Computed values

1. KO(110)/SnO₂(100) stack: r²SCAN+rVV10 with HSE06 band edges barrier height for holes going from KO to SnO₂ 1.40 eV, barrier height for electrons going from SnO₂ to KO 2.79 eV
2. bilayer with WSTe on top of WSeS: r²SCAN+rVV10 interlayer binding energy per unit area 18.3 meV Å⁻², interfacial distance 3.65 Å, interlayer dipole step -0.121 eV
3. Pt(111) on LiCl(001) (rock salt structure): r²SCAN+rVV10 with HSE06 band edges E_c − E_F at the interface 4.76 eV
4. MgBe2Te3 [Cc]: G0W0 from r²SCAN (with r²SCAN's spin-orbit coupling added) calculated direct bandgap E_g,dir (G0W0 with SOC) 3.67 eV, calculated energy difference between the lowest direct and fundamental quasiparticle gaps (G₀W₀ including spin–orbit coupling) 0.55 eV
5. TeO2 on ZrSe2: r²SCAN+rVV10 with HSE06 band edges barrier height for electrons going from ZrSe₂ to TeO₂ 1.95 eV
6. Cu(100)/t-HfO₂(001), coincidence cell 4: r²SCAN+rVV10 with HSE06 band edges (remark: this method failed a lab check: a barrier's change between two metals on one substrate) E_c − E_F at the interface 1.59 eV, E_F − E_v at the interface 4.71 eV
7. BaO₂(001)/Si(100) stack: r²SCAN+rVV10 d_min (film–substrate) 1.70 Å, dipole potential step across the interface -3.67 eV
8. P63/m PrBr3(10-10) on Fd-3m Si(111): r²SCAN+rVV10 with HSE06 band edges (remark: 4f levels left out) barrier height for holes going from PrBr₃ to Si -2.47 eV, barrier height for electrons going from Si to PrBr₃ 0.721 eV
9. hexagonal CdSe(10-10)/BaTe₂(100) stack: r²SCAN+rVV10 with HSE06 band edges barrier height for holes going from CdSe to BaTe₂ -1.44 eV, barrier height for electrons going from BaTe₂ to CdSe -1.06 eV
10. W(110)/MgAl₂O₄(001) interface: r²SCAN+rVV10 (remark: this method failed a lab check: a work of adhesion's change between two substrates) ideal work of separation (W_sep) 1.02 J/m^2, interfacial work of adhesion (bounded above by 2γ of the metal) 1.02 J/m^2, contact angle 138 °
11. Mg(0001)/SrF₂(111) interface: r²SCAN+rVV10 film–substrate separation 2.49 Å
12. Bi₂Al₄O₉(100)/TiS₃(10-1) stack: r²SCAN+rVV10 separation work 0.164 J/m^2, d_min (film–substrate) 3.26 Å, dipole potential step across the interface -0.187 eV
13. amorphous SiO2/HfO2 with an oxide layer of 75% U and 25% Sr: DFT (r2SCAN) (remark: a learned potential made the glass) added thickness 3.75 Å, energy per cation with respect to the bulk crystalline oxide -0.168 eV
14. LaCuOSe(100)/Sr₂In₂O₅(100) stack: r²SCAN+rVV10 with HSE06 band edges barrier height for holes going from LaCuOSe to Sr₂In₂O₅ 2.03 eV, barrier height for electrons going from Sr₂In₂O₅ to LaCuOSe 2.36 eV
15. CaZnF₄(001)/Si(100) stack: r²SCAN+rVV10 separation work 1.22 J/m^2, d_min (film–substrate) 1.67 Å, dipole potential step across the interface -0.744 eV
16. TaC(100)/CuAu₃(100) stack: r²SCAN+rVV10 separation work 2.22 J/m^2, d_min (film–substrate) 2.00 Å, ΔΦ (TaC relative to CuAu₃) -1.39 eV
17. SiC(110) (F-43m)/orthorhombic CaSnO₃(100) stack: r²SCAN+rVV10 separation work 3.54 J/m^2, d_min (film–substrate) 1.64 Å, dipole potential step across the interface 1.38 eV
18. ScS(100)/Ta₂Se(001) stack: r²SCAN+rVV10 separation work 0.579 J/m^2, d_min (film–substrate) 3.05 Å, ΔΦ (ScS relative to Ta₂Se) -1.01 eV
19. CaPtO₃(110)/CsBr(110) stack: r²SCAN+rVV10 with HSE06 band edges barrier height for holes going from CaPtO₃ to CsBr 0.861 eV, barrier height for electrons going from CsBr to CaPtO₃ -1.60 eV
20. F-43m BeSe(110) on P21/m PbTi3O7(001), fit 4: r²SCAN+rVV10 separation work 1.07 J/m^2, d_min (film–substrate) 1.53 Å, dipole potential step across the interface 1.93 eV
21. Cu(111)/InSe(0001) (P-6m2) stack: r²SCAN+rVV10 d_min (film–substrate) 2.42 Å, dipole potential step across the interface 0.278 eV
22. Ti₂AlN(0001)/ZrSi₂(010) stack: r²SCAN+rVV10 separation work 5.38 J/m^2, d_min (film–substrate) 2.56 Å, ΔΦ (Ti₂AlN relative to ZrSi₂) -0.521 eV
23. Ba₂ZnAs₂(110)/MgF₂(110) stack: r²SCAN+rVV10 with HSE06 band edges barrier height for holes going from Ba₂ZnAs₂ to MgF₂ 8.09 eV, barrier height for electrons going from MgF₂ to Ba₂ZnAs₂ -0.426 eV
24. monoclinic HfZrO₄(001) [ferroelectric hafnia (100)]/Ar(100) stack: r²SCAN+rVV10 separation work 0.199 J/m^2, d_min (film–substrate) 3.48 Å, dipole potential step across the interface 0.460 eV